First-principles data

At the PBE level, the (11-20) surface plane of hexagonal TaNbCP (P-6m2) (8.1 Å thick film) (remark: doubtful: the cells may differ in a second way, such as a distortion that only some of them made, so their differences needn't come from the stated change) shows a mean distance to the closest neighbouring atom of 2.203 Å and a minimum atomic pair distance r$_{min}$ of 1.999 Å.